Simulation summary

HfZn8 in I4/mmm, neutral vacancy on the zinc sublattice (VZn) (next to 2 Hf and 10 Zn), Hf-rich environment, 27 atoms per supercell by SevenNet-l3i5 (machine-learned potential) => ΔE_f 0.72 eV
Cd2Hg3STe4 in Cm, neutral vacancy on the mercury sublattice (VHg) (site 1 of 3), 30-atom host supercell, chemical potentials taken from the elemental phases by hybrid DFT (HSE06) (remark: doubtful: it includes the strain energy of another functional's geometry) => ΔE_f 2.09 eV
Mo2Cr3Fe in R-3m, neutral Cr vacancy, 24-atom cell, from the pure elements by SevenNet-0 (machine-learned potential) => ΔE_f 1.30 eV
RbAgSiF6 in P312, neutral interstitial silicon (Si_i), 27-atom host supercell, chemical potentials taken from the elemental phases by DFT (PBEsol) => ΔE_f 3.08 eV
La2Ru3RhGe4 in P-4m2, neutral vacancy on the germanium sublattice (VGe) (next to 1 Ge and 4 Ru), 30-atom host supercell, chemical potentials taken from the elemental phases by DFT (r2SCAN) => ΔE_f 4.19 eV
Sr3HfAl2O9 in P-3m1, neutral Sr vacancy (site 1 of 2), 45-atom cell, from the pure elements by SevenNet-l3i5 (machine-learned potential) => ΔE_f 8.53 eV
LaHCl2 in R3m, neutral copper interstitial defect (Cu_i), 28-atom host supercell, chemical potentials taken from the elemental phases by r²SCAN+D3(BJ) (remark: doubtful: it includes the strain energy of another functional's geometry) => ΔE_f 3.04 eV
Ga2Al3N5 in R3m, neutral vacancy on the nitrogen sublattice (VN) (site 5 of 5), 40-atom host supercell, chemical potentials taken from the elemental phases by DFT (r2SCAN) => ΔE_f 5.79 eV
Mg3Y3PtCuZn in P3, neutral Y-on-Mg antisite, 27-atom cell, from the pure elements by DFT (r2SCAN) => ΔE_f 0.50 eV
Be3CdZn3S7 in R3m, neutral vacancy on the beryllium sublattice (VBe) (site 1 of 3), 42-atom host supercell, chemical potentials taken from the elemental phases by TM (remark: doubtful: it includes the strain energy of another functional's geometry) => ΔE_f 4.13 eV
Zr5S2Se8 in C2/m, neutral vacancy on the selenium sublattice (VSe) (site 4 of 4), 30-atom host supercell, chemical potentials taken from the elemental phases by r²SCAN+D3(BJ) => ΔE_f 3.57 eV
In2GeSTe2 in P3m1, neutral vacancy on the indium sublattice (VIn) (next to 3 S and 3 Te), 24-atom host supercell, chemical potentials taken from the elemental phases by PET-OMat-S (machine-learned potential) => ΔE_f 0.38 eV
Au8Ag3In2 in Cmmm, neutral hydrogen interstitial defect (H_i), 26-atom host supercell, chemical potentials taken from the elemental phases by PET-MAD-S 1.6 (machine-learned potential) => ΔE_f 0.64 eV
Pt4Cu2Al9 in P3m1, neutral vacancy on the platinum sublattice (VPt) (site 3 of 4), 45-atom host supercell, chemical potentials taken from the elemental phases by r²SCAN+D3(BJ)-ATM+SOC (remark: doubtful: it includes the strain energy of another functional's geometry) => ΔE_f 3.43 eV
Ta3Ge2 in P4/mbm, neutral vacancy on the tantalum sublattice (VTa) (6-fold site), Ge-rich environment, 30 atoms per supercell by DFT (PBEsol) => ΔE_f 0.24 eV
NiCu15 in P-6m2, neutral vacancy on the copper sublattice (VCu) (site 1 of 5), Cu-rich environment, 48 atoms per supercell by hybrid DFT (HSE06) (remark: doubtful: it includes the strain energy of another functional's geometry) => ΔE_f 0.96 eV